First-principles data

formula & space group & case & method & calculated bandgap energy [eV] & experiment \\
\hline
Np1 O5 Se1 & No. 11 & - & HSE06+D3(BJ) & 3.22 & - \\
Pb1 Te2 Zn1 & No. 156 & two-dimensional (2D) nanosheet, 2L & GW (G0W0 from r2SCAN) & 1.86 & - \\
Ca1 Hf2 N4 Sc1 & No. 74 & (110)-oriented surface, 9.1 Å thick & HSE06 & 0.00 & - \\
La$_{2}$Se$_{3}$ (lanthanum(III) selenide) & No. 11 & (001)-oriented surface, 8.4 Å thick & PBEsol & 1.02 & bulk La2Se3 (I-43d): band gap 2.3 eV \\